Calculated properties

When a shorted capacitor of polar (Pca21) Hf0.5Zr0.5O2 (001) between Ti-ended TiN(111) electrodes (8 cation planes thick, ordered alloy, rock-salt TiN strained to fit the film, abrupt single-domain model, polarization counted from cubic fluorite, with Hf in place of all the outermost cations at its top interface) is calculated with r²SCAN+rVV10 (remark: not checked against measurements), the shift in the average of the top and bottom electron barriers on switching the polarization from down to up is 0.34 eV, the excess energy of the P↑ state over the P↓ state is 0.13 J m⁻² and the first-order offset voltage applied to the top electrode to make Pup and P_down equally stable is -0.12 V. When a Si dangling bond (backed by three Si, a centre of the Pb family) near the interface of SiO₂ layer on Si(001) (model no. 3) (0.9 Å into the Si from interface 1, total charge 0, reaction: Si-F → bare Si + F in a nearby bond) is calculated with HSE06 + transition-state theory with a kT/h prefactor (remark: one path at one site in one model; more than one step, with one saddle converged; a lower spin state wasn't relaxed; not checked against measurements), the log10 of the forward rate per second at 125 °C is -26.3, the log10 of the forward rate per second at 400 °C is -10.1, the log10(reverse rate / 1 s⁻¹) at 125 °C is -3.8 and the log10(reverse rate / 1 s⁻¹) at 400 °C is 3.3. When vacancy-assisted vanadium migration in IrO₂ (#136) (replacing iridium, with an iridium-site vacancy as its partner) is calculated with r2SCAN, the Bader charge of V in the lowest-energy configuration is 2.27 e, the μ(V) in the lowest-energy state is 0 Bohr magnetons, the ΔV_rel (ground state) is -4.9 Å^3 and the minimum V-O distance in the ground state is 1.70 Å. When a C atom (in C9H17N2Zr; bonded to 3 H and N; one of 4 alike) of the adsorbed product of the step O-H* + ZrCp(NMe2)3 → O-Zr(C5H5)(NMe2)2* + HNMe2 on Ge(100)-2×1 surface saturated with H–Ge–Ge–OH dimers, all oriented the same way within a row (adsorbed at a surface density of 0.78 × 10¹⁴ per cm²) is calculated with r²SCAN ΔSCF on r²SCAN+rVV10 geometries (remark: not checked against measurements; the product may have lower forms), the C 1s CLS w.r.t. C coordinated to 3 H and 1 N in the free CpZr(NMe2)3 molecule is -0.92 eV, the initial-state part of the C 1s shift (relative to C bonded to 3 H and N in gaseous ZrCp(NMe2)3) is 0.47 eV and the screening contribution to the C 1s CLS vs. C bonded to 3 H and N in gas-phase cyclopentadienyl tris(dimethylamido)zirconium is -1.39 eV.